DFT results

[r2SCAN+rVV10] ZnMe2 adsorbed on bare Si(100), with buckled dimers (p(2×2)), coverage 0.85 per nm², reacted: split into ZnCH3 (on Si) and CH3 (on Si), 1 Zn-C bond opened: shortest bond from adsorbate Zn to surface Si = 2.33 Å, shortest bond from adsorbate C to surface Si = 1.89 Å